pristine GaAs(110), surface Ga atom (bonded to 3 As, and to O of the adsorbate; 0.4 Å below the adsorbate-free surface's top heavy atom) beside intact adsorbed acetylacetone (enol), adsorbed at a surface density of 0.74 × 10¹⁴ per cm² by r²SCAN on r²SCAN+rVV10 geometries -> Bader charge of Ga (ground state) 0.87 e, Bader charge of Ga (with the core hole, counting its charge) 0.85 e
InGaZnO4 (P2/m), W on Ga's site, Ga and Zn ordered in rows, charge +3, atom: Ga with 4 O at 1.83 to 1.93 Å, 3.3 Å from the defect by DFT-r2SCAN -> Bader charge of Ga (ground state) 1.90 e, change in the Bader charge of Ga (from the perfect crystal) -0.03 e
wurtzite GaN, O-Sn pair (ON–SnGa), charge 0, atom: Ga with 1 O at 1.91 Å and 3 N at 1.94 to 1.95 Å, 1.9 Å from the defect by DFT-r2SCAN -> Bader charge of Ga (ground state) 1.64 e, change in the Bader charge of Ga (from the perfect crystal) 0.03 e
bare β-Ga2O3(010), surface Ga atom (bonded to 3 O, and to O of the adsorbate; 0.1 Å below the adsorbate-free surface's top heavy atom) beside the adsorbed product of the step MoO2Cl2 → MoO2Cl* + Cl*, coverage 0.73 per nm² by r²SCAN on r²SCAN+rVV10 geometries (remark: the surface is metastable, as it has a lower form; the product may have lower forms) -> Bader charge of Ga (ground state) 1.88 e, Bader charge of Ga (with the core hole, counting its charge) 2.29 e